Calculated properties

## TiIrO4 (Pmn21, orthorhombic), neutral iridium-on-titanium antisite (IrTi), 48-atom supercell, elemental reference states
r2SCAN+SOC results
defect formation energy: 7.0 eV

## K2LiBO3 (C2, monoclinic), beryllium-on-boron substitution (BeB), on 1 of 4 sublattice sites
r2SCAN+D3(BJ)-ATM results
calculated widest gap near the Fermi level: 3.727 eV
calculated gap between filled and empty levels: 0.635 eV

## NbPdGe (P-62m, hexagonal), neutral hydrogen in an interstitial position (H(i)), 27-atom supercell, elemental reference states
GGA-PBEsol results
defect formation energy: 0.2 eV

## HfPdSi (P31m, trigonal), neutral palladium-on-silicon antisite (PdSi) (next to 3 Hf and 6 Pd), 27-atom supercell, elemental reference states
HSE results
remark: doubtful: it includes the strain energy of another functional's geometry
defect formation energy: 0.8 eV

## HfZrCN(11-20) surface (P3m1, trigonal), 4.8 Å thick film
HSE results
density of states within about 0.2 eV of the Fermi level: 0.435 states/eV per atom

## rock-salt SnSe (Fm-3m), (110) surface, 14.7 Å film
MS1 results
surface energy: 0.3 J/m²

## CrTi2MoN4 (P3m1, trigonal)
r²SCAN results
remark: doubtful: it includes the strain energy of another functional's geometry
energy of formation: -1.0 eV per atom

## Mg2Ir2LiZn3 (C222)
GGA-PBEsol results
density of states within about 0.4 eV of the Fermi level: 0.350 states/eV per atom

## Sr2AlGeAs (P-1), Sn substituting for Ge, 1 in 6
HSE results
lattice constant a: 4.322 Å
lattice constant b: 7.693 Å
lattice constant c: 9.490 Å
mean distance from the doped site to its 2 nearest neighbours: 2.701 Å
change in volume per atom: 1.277 %

## Ir3RhSi4 (Pm, monoclinic), indium-on-silicon substitution (InSi) (site 3 of 4), on 1 of 16 sublattice sites
r²SCAN results
density of states within about 0.4 eV of the Fermi level: 0.355 states/eV per atom

## ordered In0.5Ga0.5Te(101) surface (I4/mcm, tetragonal), 13.0 Å thick film
r²SCAN results
remark: doubtful: it includes the strain energy of another functional's geometry
surface energy: 0.3 J/m²

## Mg2MnPd3(10-10) surface (P-3m1, trigonal), 11.4 Å thick film
GGA-PBEsol results
remark: not the ground state
work function: 4.0 eV

## InGaAl6Sb8 (Cm, monoclinic)
GGA-PBEsol results
mean electron mass: 0.09 electron masses

## Cs2CuMnI3Cl3 (Fmm2)
r2SCAN+rVV10 results
net moment: 0.4 μB per atom

## tungsten mononitride (I41md, tetragonal)
HISS results
density of states within about 0.4 eV of the Fermi level: 0.284 states/eV per atom

## Fr2LiInCl6 (Fm-3m), neutral Kr interstitial, 40-atom cell, from the pure elements
PET-MAD-S 1.6 (machine-learned potential) results
defect formation energy: 3.1 eV

## Ba2GeO2Te2(010) surface (P21/m, monoclinic), 6.4 Å thick film
HSE results
calculated band gap: 2.9 eV

## CaMgIn (P4/nmm), (001) surface, 16.4 Å film
HSE results
remark: doubtful
work function: 2.9 eV

## zinc-blende indium(III) antimonide (F-43m, cubic), zirconium-on-indium substitution (ZrIn), on 1 of 16 sublattice sites
HSE results
calculated widest gap near the Fermi level: 0.625 eV
calculated gap between filled and empty levels: 0.000 eV
measured: undoped InSb (sphalerite, F-43m): band gap 0.17 eV (300 K, direct)

## CdVO3(100) surface (Pnma, orthorhombic), 21.4 Å thick film
BEEF-vdW results
ionization potential: 3.9 eV

## V2CoNi5 (I4/mmm, tetragonal)
r²SCAN results
remark: doubtful
density: 8.611 g/cm³
mean distance to the nearest neighbour: 2.476 Å
lattice constant a: 4.951 Å
lattice constant c: 7.147 Å
mean distance from Co to its 12 nearest neighbours: 2.493 Å
mean distance from Ni to its 12 nearest neighbours: 2.493 Å

## Sc5SiTe5 (C2/m, monoclinic)
r2SCAN+SOC results
remark: doubtful: it includes the strain energy of another functional's geometry
energy of formation: -1.3 eV per atom

## Y2SSe2(010) surface (Immm, orthorhombic), 5.6 Å thick film
HSE results
mean distance to the nearest neighbour: 2.735 Å
distance between the film's outermost nuclei: 3.153 Å
shortest distance between two atoms: 2.722 Å

## BaMgCuAs2 (I-4m2)
r²SCAN results
density of states within about 0.4 eV of the Fermi level: 0.466 states/eV per atom

## Nb5Se4 (I4/m), (001) surface, 5.1 Å film
PET-MAD-S 1.6 (machine-learned potential) results
surface energy: 1.3 J/m²

## Si2Se, neutral selenium-on-silicon antisite (SeSi) (next to 2 Se and 2 Si) in a sheet, periodic cell with 24 atoms
r²SCAN results
remark: doubtful
ionization potential: 4.9 eV

## Mg4SnSe2STe2 (Pm, monoclinic)
SevenNet-0 (machine-learned potential) results
energy of mixing from Mg4SnS3Te2 and Mg4SnSe3Te2 in the R3m structure: 3.042 meV/atom

## ScAg3Zn2 (P63/mmc, hexagonal), tungsten-on-scandium substitution (WSc), on 1 of 6 sublattice sites
MS-PBEl results
density of states within about 0.4 eV of the Fermi level: 0.469 states/eV per atom

## Ti4Ru5Ge(110) surface (P4/mmm, tetragonal), 8.6 Å thick film
rev-vdW-DF2 results
remark: doubtful: it includes the strain energy of another functional's geometry
surface energy: 2.5 J/m²

## RhNi3 (Pm-3m), (111) surface, 6.2 Å film
r2SCAN+rVV10 results
density of states within about 0.2 eV of the Fermi level: 0.895 states/eV per atom
spin polarisation near the Fermi level: -60.69 %
largest spin moment on one atom: 1.059 μB

## RbGaBr6 (P1, triclinic), sulfur-on-bromine substitution (SBr) (site 3 of 6), on 1 of 18 sublattice sites
HSE results
remark: doubtful
calculated widest gap near the Fermi level: 1.992 eV

## TlTaSe3 (Pnma), (001) surface, 22.1 Å film
r²SCAN results
surface energy: 0.1 J/m²